First-principles data

compound	symmetry	case	theory	remark	result	observed
Hf3Ti5Si8	Pm	-	r²SCAN	-	formation energy -0.81 eV/atom	-
AlRh₂Nb	-	(110)-oriented slab, ~8 Å thick	r²SCAN	-	E_vac − EF 4.56 eV	-
AgPdYMg(110) surface	F4̄3m	slab thickness = 12.0 Å	GGA-PBEsol	-	γ_surf 1.07 J m⁻²	-
Al₂GaP₃	Cmc2₁	-	GGA-PBEsol	-	average volume per atom 20.3 A^3/atom	-
In6P4SbAs	C222	-	GFN1-xTB (tight binding)	-	VRH shear modulus G 15.26 GPa; isotropic Young's modulus in the Voigt–Reuss–Hill (VRH) scheme 42.27 GPa; highest Gamma-point phonon wavenumber of the calculated cell 339.8 cm-1; polycrystalline Poisson's ratio ν (Hill average) 0.385; empirically predicted hardness HV 2.304 GPa; polycrystalline longitudinal elastic wave velocity vl 4.040 km/s	-
TaV3Mo4	Pmmm	Ti substituting for V (site 1 of 2), 1 in 12	HSE	-	D(E) averaged from about 0.4 eV below to about 0.4 eV above EF 0.718 states/eV per atom	-
ZrNbCGe	P-3m1	(11-20) surface, 6.5 Å film	GGA-PBEsol	-	D(E) averaged from about 0.2 eV below to about 0.2 eV above EF 0.603 states/eV per atom	-
PtCo₂Si₂(100) surface	P4/mbm	slab thickness = 9.9 Å	LDA	-	E_vac − EF 4.98 eV	-
Ti3WRu2	P4/mmm	(110) surface, 8.7 Å film	optB86b-vdW	-	D(E) averaged from about 0.2 eV below to about 0.2 eV above EF 1.049 states/eV per atom	-
Sb₂H₈IBr	P4mm	-	vdW-DF3-opt2	-	average volume per atom 15.9 A^3/atom	-
In2GaAlS6	C2/c	Zn substituting for Ga, 1 in 4	HSE	doubtful: the run may have ended in a false, metastable or unconverged electronic or spin state	calculated largest eigenvalue gap in the neighborhood of the Fermi level 2.256 eV; calculated energy of the lowest unoccupied state relative to the highest occupied state 0.000 eV	-
InLa₄Cl₅	P1̄	neutral Cl self-interstitial (Clᵢ), 30-atom supercell, referenced to the pure elements	SG4	doubtful: it includes the strain energy of another functional's geometry	E_form -2.88 eV	-
GdSi	-	(010) film, about 8 Å thick, with Ti for the outermost Gd	GGA-PBEsol	-	D(E) averaged from about 0.2 eV below to about 0.2 eV above EF 0.851 states/eV per atom; spin polarization near EF -7.15 %; largest on-site spin moment 7.015 μ_B	-
Au5Zn2Al2	C2/m	(001) surface, 20.7 Å film	HSE12s	doubtful: it includes the strain energy of another functional's geometry	γ_surf 0.73 J m⁻²	-
In₂CuLa	Cmcm	-	GGA-PBEsol	-	elastic Debye temperature θD 210.6 K	-
HgZnSe2	Pna21	(100) surface, 10.7 Å film	BLYP+D3	-	electron affinity (EA) 4.26 eV	-
Zr3Fe2Au	P4/mmm	(101) surface, 5.9 Å film	HSE	-	D(E) averaged from about 0.2 eV below to about 0.2 eV above EF 0.571 states/eV per atom; spin polarization near EF -23.87 %	-
Si6C5Ge	C222	neutral Si vacancy (3-fold site), 48-atom cell, from the pure elements	HSE	doubtful: the cell isn't fully relaxed	E_form 1.29 eV	-
gamma-indium monoselenide	-	Cl at the Se position (Cl_Se) (site 1 of 2), substitution level 1/14	optB88-vdW	-	calculated largest eigenvalue gap in the neighborhood of the Fermi level 0.244 eV; calculated energy of the lowest unoccupied state relative to the highest occupied state 0.000 eV	undoped InSe (rhombohedral, R3m): band gap 1.32 eV (indirect)
InCo₃Y₃	Cmcm	neutral antisite Co on the In sublattice (Co_In), 42-atom supercell, referenced to the pure elements	r²SCAN+rVV10	doubtful: it includes the strain energy of another functional's geometry	E_form 0.73 eV	-
TaVAl6	P4/mmm	Ti substituting for Ta, 1 in 4	r²SCAN	-	D(E) averaged from about 0.4 eV below to about 0.4 eV above EF 0.247 states/eV per atom	-
LuRbO₂	P6₃/mmc	-	MACE-MPA-0 (machine-learned potential)	without LO-TO splitting	top zone-centre optical mode 532 cm-1	-
Zn₂BaSi₂(100) surface	I4/mmm	slab thickness = 4.4 Å	r²SCAN+SOC	-	E_vac − EF 2.92 eV	-
fcc titanium	-	substitutional Ta atom (Ta_Ti), substitution level 1/27	MS2	-	D(E) averaged from about 0.4 eV below to about 0.4 eV above EF 1.571 states/eV per atom	-
silica	P6₃22	Zn at the Si position (Zn_Si), substitution level 1/12	SCAN+rVV10	-	total spin moment per cell 2 μ_B; largest on-site spin moment 0.440 μ_B	-
In₂ScN₃	Immm	-	r²SCAN	-	electron band mass 0.15 mₑ	-
Ga₂Cu₄Y	I4/mmm	-	SevenNet-l3i5 (machine-learned potential)	-	average volume per atom 15.1 A^3/atom	-
Sn₆Cu₅Au	P3̄m1	Sb at the Sn position (Sb_Sn) (site 2 of 3), with 5.56% antimony	r²SCAN	-	lattice parameter a 4.181 angstrom; lattice parameter c 15.35 angstrom; average distance from the dopant site to its 6 nearest neighbors 2.769 angstrom; volumetric strain based on volume per atom 0.069 %	-
Cd₃MgSSe₃	Pm	-	HSE	-	calculated largest eigenvalue gap in the neighborhood of the Fermi level 2.176 eV; calculated energy of the lowest unoccupied state relative to the highest occupied state 2.176 eV	-
CuMn2Sn2	P2/c	Sb substituting for Sn (6-fold site), 1 in 12	r²SCAN+rVV10	-	D(E) averaged from about 0.4 eV below to about 0.4 eV above EF 0.521 states/eV per atom; spin polarization near EF -27.24 %; total spin moment per cell 38.79 μ_B; largest on-site spin moment 3.605 μ_B	-
SbAt₃	R3̄	-	rVV10	-	average volume per atom 44.2 A^3/atom	-
PdYBa₂O₆	Fm3̄m	neutral Ba self-interstitial (Baᵢ), 40-atom supercell, referenced to the pure elements	r²SCAN	-	E_form 2.42 eV	-